DFT results

Calculations on Nb2TaSc3C6 (No. 12) with r2SCAN yield a C46 of 14.2 GPa.
Calculations on SrTiSi2O7 (Cmcm) with r2SCAN yield a C11 of 255 GPa, a C12 of 39.9 GPa, a C13 of 75.0 GPa, a C22 of 143 GPa, a C23 of 40.4 GPa and a C33 of 292 GPa.
Calculations on C6H3Cl2OTl (No. 14) with r2SCAN+rVV10 yield a C46 of 0.3 GPa.
Calculations on Hf3Y4O12 (No. 2) with r2SCAN yield a C44 of 92.6 GPa, a C55 of 87.8 GPa, a C66 of 93.6 GPa, a C14 of -8.6 GPa, a C15 of 5.5 GPa and a C16 of -1.0 GPa.